With r2SCAN, from the Fermi surface, we obtain for ZrNbN₂ (zirconium niobium nitride) (P6₃/mmc, hexagonal) a mean plasma frequency of 4.89 eV. Calculations on Na₂SnNb₃O₉ (sodium tin niobium oxide) (P3c1, trigonal) with r2SCAN, from the Fermi surface yield a mean plasma frequency of 2.93 eV. Calculations on niobium disulfide (NbS₂) (C2/m, monoclinic) with r2SCAN, from the Fermi surface yield a mean plasma frequency of 2.61 eV. Calculations on Pd₂Rh₂Sr₅Ge₄H₅F (I4̄m2, tetragonal) with r2SCAN, from the Fermi surface yield a mean plasma frequency of 2.39 eV. Calculations on rock-salt silicon carbide with r2SCAN, from the Fermi surface yield a mean plasma frequency of 2.80 eV. Calculations on Pd₃Cu₁₂Si₄ (palladium copper silicide) (I4̄3d, cubic) with r2SCAN, from the Fermi surface yield a mean plasma frequency of 2.50 eV. With r2SCAN+rVV10, from the Fermi surface, we obtain for AgTe₃ (silver telluride) (R3̄m, rhombohedral) a mean plasma frequency of 6.70 eV. Calculations on Cu₃SiAsSe₃ (Pmn2₁, orthorhombic) with r2SCAN, from the Fermi surface yield a mean plasma frequency of 2.68 eV.